formula  system  theory  remark  forward barrier [eV]  reaction energy (final less initial state) [eV]
a Si dangling bond (backed by two O and one Si) near the interface of SiO2 on Si(001) (model 2)  0.9 Å into the amorphous SiO2 from interface 1, total charge 0, reaction: Si-H + HF → Si-F + H2  HISS  one path at one site in one model; the reactants have a lower arrangement; not checked against measurements  1.38  -1.41